First-principles data

We ran Meep, on r2SCAN with the gap of HSE06 on wurtzite GaN and found that its wire grid's extinction ratio at 193 nm is 12.2 dB and its wire grid's transmittance at 193 nm is 28 %. We ran r2SCAN, without spin-orbit coupling, at 300 K on Zn4Ga2As3I5 (Pmm2) and found that its density-of-states mass of the electrons is 0.16 mₑ and its density-of-states mass of the holes is 0.72 mₑ.